{"compound": "Bi2Ca4O9", "space_group": "P-3c1, No. 165", "system": "(0001) face", "method": "r2SCAN", "E_vac − E_VBM [eV]": 4.47}
{"compound": "wolframite TaInO4", "method": "r2SCAN", "particle elongation (Gibbs–Wulff construction)": 1.35, "ECS flatness": 1.16, "surface area fraction of the dominant form on the equilibrium crystal shape [%]": 34, "average surface energy of the equilibrium crystal shape [J/m^2]": 1.203, "formation energy ΔE_f for a 5 nm crystallite [eV/atom]": -2.513, "sphericity of the Wulff shape": 0.91}
{"compound": "In2Sc4O9", "space_group": "P-3c1, No. 165", "method": "HSE06", "E_form [eV/atom]": -2.99}
{"compound": "Zn4BeS5", "space_group": "I-4m2", "system": "(1110) surface", "method": "band alignment in G0W0 (on r2SCAN's bands)", "G0W0 ionization potential [eV]": 7.32, "O₂/H₂O redox energy at pH 7 relative to the G0W0 quasiparticle VBM [eV]": 2.07}
{"compound": "CdZnS2", "space_group": "P-4m2", "system": "Pb on Cd's site", "method": "r2SCAN, against HSE06's band edges", "donor ionization energy ΔE_D from the conduction band edge [eV]": 1.54, "deepest defect transition level, from the nearer of the VBM and CBM [eV]": 1.00}
{"compound": "Nb5Ba2O9", "space_group": "P4/mmm, No. 123", "method": "r2SCAN", "particle elongation (Gibbs–Wulff construction)": 1, "ECS flatness": 1.194, "surface area fraction of the dominant form on the equilibrium crystal shape [%]": 40, "average surface energy of the equilibrium crystal shape [J/m^2]": 1.35, "formation energy ΔE_f for a 5 nm crystallite [eV/atom]": -2.665, "sphericity of the Wulff shape": 0.88}
{"compound": "ZrGeO4", "space_group": "I41/a", "system": "ion: O, by: vacancy, directions: 1", "method": "r2SCAN (on a learned potential's structures, which DFT didn't relax again where its forces were small, with any size correction from that potential's own relaxations)", "O vacancy migration barrier along the lowest-energy path [eV]": 1.26}
{"compound": "Sr2LaBiO6", "space_group": "P21/c", "method": "r2SCAN", "calculated energy gap [eV]": 2.50}
{"compound": "MoNb4Ba7O20", "space_group": "P3m1, No. 156", "method": "HSE06", "V/N [Å3/atom]": 15.5}
{"compound": "Ti4SiN2", "space_group": "Cmcm, No. 63", "method": "r2SCAN", "crystallographic density D_x [g/cm³]": 4.86, "formation energy with respect to competing phases [meV per atom]": 49, "cohesive energy [eV/atom]": 6.14, "density of states at the Fermi level [per eV per atom]": 0.51}
{"compound": "AgAlS2", "space_group": "P3m1", "system": "(10-10) surface", "method": "r2SCAN", "remark": "may be polar", "surface energy γ [J/m^2]": 0.47}
{"compound": "Ga2Pt3K", "space_group": "P6/mmm, No. 191", "method": "r2SCAN", "modulus of rigidity [GPa]": 59, "Young's modulus (Y) [GPa]": 153}
{"compound": "CoTe7Se8O32", "space_group": "P1, No. 1", "method": "r2SCAN", "V/N [Å3/atom]": 15.6}
{"compound": "TiO2-II", "space_group": "Pbcn", "method": "HSE06", "calculated E_g (direct) [eV]": 4.30, "crystallographic density D_x [g/cm³]": 4.37, "formation energy with respect to competing phases [meV per atom]": 29, "observed": "density = 4.39 g/cm³ (srilankite); TiO2 (anatase, I41/amd): smallest direct gap = 3.5 eV"}
{"compound": "RhCo8Ge8Te7", "space_group": "P1, No. 1", "method": "r2SCAN", "magnetic moment [μ_B/atom]": 0.00}
{"compound": "MnHfSi", "space_group": "Pnma, No. 62", "system": "(2 0 1) face", "method": "r2SCAN", "surface energy γ [J/m^2]": 2.37}